Formula & Space group & System & Method & Remark & Surface energy [J/m2] \\
\hline
LiBi & P4/mmm & (110) surface, 4.7 Å film & DFT (PBEsol) & - & 0.46 \\
InGaAlAs$_{3}$ (indium gallium aluminum arsenide) & P3m1 & (11-20) face, 8.2 Å film & DFT-LDA & doubtful: it includes the strain energy of another functional's geometry & 0.72 \\
MgCd2C3N6 & C2/m & (010) surface, 5.2 Å film & DFT-LDA & doubtful: it includes the strain energy of another functional's geometry & 0.69 \\
ZrGa$_{3}$ intermetallic & I4/mmm & (100) face, 3.9 Å film & DFT (r2SCAN) & doubtful: it includes the strain energy of another functional's geometry & 1.53 \\